Simulation summary

DFT-r2SCAN gives MgHg2Cd2Te5 in I-4m2 a net moment of 0.00 μB/atom. r²SCAN+rVV10 predicts that CaSnSe2 in I41/amd, #141 has a net moment of 0.00 μB/atom.